Ga dangling bond (backed by two As and one O) with added SH near the interface of Al2O3 on cation-terminated In0.5Ga0.5As(001), depth 0.3 Å in In0.5Ga0.5As from interface 2, between its lower cation-terminated (001) face and Al2O3 / HISS (remark: one site in one model; the site was built around H, so may be tight; a lower structure may be missing; the passivant also bonds to other atoms; not checked against measurements) / passivation reaction energy (negative if exothermic) exchanging atoms with orthorhombic S8 and H2 molecules (Fermi level at mid-gap of In0.5Ga0.5As) -0.84 eV / passivation ΔE (exothermic negative) for reaction with H2S giving off 1/2 H2, Fermi level at gap center of In0.5Ga0.5As -0.34 eV